one Ru atom on free-standing pristine monolayer h-BN, at 6% biaxial tension, at the top of the penetration barrier; r²SCAN+rVV10; energy required to deform the sheet: 8.12 eV
free-standing monolayer 1H-MoS2 with a 21.8°, Mo-Mo-bonded 5-7 tilt boundary and one adsorbed Pd atom, at the top of the penetration barrier; r²SCAN+rVV10; energy required to deform the sheet: 1.71 eV
free-standing h-BN monolayer with one B vacancy, the 3 atoms bordering it swapped for O, plus one Mn adatom, at the top of the penetration barrier; r²SCAN+rVV10; energy required to deform the sheet: 7.85 eV
one Sb atom on free-standing pristine monolayer 1T-ZrS2, at the transition state for passing through; r²SCAN+rVV10; energy required to deform the sheet: 4.34 eV
one Cr atom on free-standing pristine hexagonal bilayer SiO2, at the transition state for passing through; r²SCAN+rVV10; energy required to deform the sheet: 0.11 eV
one W atom on free-standing pristine monolayer 1H-MoS2, at 4% biaxial tension, at the transition state for passing through; r²SCAN+rVV10; energy required to deform the sheet: 5.73 eV
single rhodium adatom on suspended monolayer TiS2 (1T polytype) without defects, at the top of the penetration barrier; r²SCAN+rVV10; energy required to deform the sheet: 2.75 eV
one Na atom on free-standing monolayer graphene with a pore from four removed atoms (one C and its three nearest neighbours) edged by 6 atoms each bearing one H, at the top of the penetration barrier; r²SCAN+rVV10; energy required to deform the sheet: 0.35 eV
one Ir atom on free-standing pristine monolayer 1H-MoS2, at 4% biaxial tension, at the transition state for passing through; r²SCAN+rVV10; energy required to deform the sheet: 5.86 eV
single niobium adatom on suspended monolayer HfS2 (1T polytype) without defects, at the top of the penetration barrier; r²SCAN+rVV10; energy required to deform the sheet: 5.99 eV
one Sb atom on free-standing monolayer 1H-MoS2 with a 21.8° tilt boundary of pentagons and heptagons, with S-S bonds, at the transition state for passing through; r²SCAN+rVV10; energy required to deform the sheet: 3.23 eV
single aluminum adatom on suspended monolayer TiS2 (1T polytype) without defects, at the top of the penetration barrier; r²SCAN+rVV10; energy required to deform the sheet: 4.71 eV
isolated Na atom on a suspended pristine 1H-MoS2 monolayer, at the top of the penetration barrier; r²SCAN+rVV10; energy required to deform the sheet: 7.36 eV
Ni single atom on free-standing 1L 1T-PtSe2 with one V_Pt, at the top of the penetration barrier; r²SCAN+rVV10; energy required to deform the sheet: 1.84 eV
one Ni adatom on free-standing graphene with a V2(H)4 divacancy, i.e. one H bonded to each of the 4 rim atoms, at the top of the penetration barrier; r²SCAN+rVV10; energy required to deform the sheet: 1.58 eV
Rh adatom on free-standing h-BN monolayer containing a four-atom nanopore (one N and its three nearest neighbours) with O in place of its 6 rim atoms, at the top of the penetration barrier; r²SCAN+rVV10; energy required to deform the sheet: 0.18 eV
isolated Na atom on a suspended pristine 1H-MoTe2 monolayer, at the top of the penetration barrier; r²SCAN+rVV10; energy required to deform the sheet: 4.06 eV
one K atom on free-standing monolayer graphene with a pore from four removed atoms (one C and its three nearest neighbours) edged by 6 atoms each bearing one H, at the top of the penetration barrier; r²SCAN+rVV10; energy required to deform the sheet: 1.01 eV
single Ir atom on free-standing graphene with a six-atom vacancy (one ring removed) whose 6 edge atoms are each terminated by one F, at the top of the penetration barrier; r²SCAN+rVV10 (remark: the highest hop lies on one face, not in the crossing); energy required to deform the sheet: 2.69 eV
one Pb atom on free-standing monolayer 1H-MoS2 with one S vacancy in the upper face, at the transition state for passing through; r²SCAN+rVV10; energy required to deform the sheet: 7.65 eV
one Co atom on free-standing pristine monolayer h-BN, at 2% biaxial tension, at the top of the penetration barrier; r²SCAN+rVV10; energy required to deform the sheet: 8.66 eV
one Zn atom on suspended single-layer h-BN with a 21.8° tilt GB made of 5-7 rings, N-N bonded, at the top of the penetration barrier; r²SCAN+rVV10; energy required to deform the sheet: 7.54 eV
lone Li atom on a substrate-free pristine GaSe single layer, at the top of the penetration barrier; r²SCAN+rVV10; energy required to deform the sheet: 1.23 eV
single Ag atom on unsupported pristine trigonal-prismatic (1H) monolayer MoS2 at 4% equibiaxial tensile strain, at the top of the penetration barrier; r²SCAN+rVV10; energy required to deform the sheet: 5.20 eV
one Cs atom on a substrate-free 1H-WSe2 single layer with an isolated Se vacancy in the upper atomic plane of Se, at the top of the penetration barrier; r²SCAN+rVV10; energy required to deform the sheet: 7.52 eV
single Ti atom on free-standing graphene with a six-atom vacancy (one ring removed) whose 6 edge atoms are each terminated by one H, at the top of the penetration barrier; r²SCAN+rVV10; energy required to deform the sheet: 2.41 eV
Zn adatom on a free-standing 1T-TiS2 monolayer with a nearest-neighbour S divacancy across the layer, one vacancy in the top and one in the bottom face, at the top of the penetration barrier; r²SCAN+rVV10; energy required to deform the sheet: 0.31 eV
isolated Al atom on a suspended pristine 1H-NbS2 monolayer, at the top of the penetration barrier; rev-vdW-DF2; energy required to deform the sheet: 5.07 eV
Ta adatom on a free-standing 1T-PtSe2 monolayer with a nearest-neighbour Se divacancy across the layer, one vacancy in the top and one in the bottom face, at the top of the penetration barrier; r²SCAN+rVV10; energy required to deform the sheet: 3.28 eV
one Sb atom on free-standing monolayer 1T-SnS2 with one S vacancy in the upper face, at the transition state for passing through; r²SCAN+rVV10; energy required to deform the sheet: 2.61 eV
one Rh atom on substrate-free monolayer 1H-MoSe2 with a Mo-centred vacancy including three of its first-shell Se atoms (cut from the top face), at the top of the penetration barrier; r²SCAN+rVV10; energy required to deform the sheet: 1.19 eV
one Fe atom on free-standing monolayer graphene with a pore from four removed atoms (one C and its three nearest neighbours) edged by 6 atoms each bearing one H, at the top of the penetration barrier; r²SCAN+rVV10; energy required to deform the sheet: 3.32 eV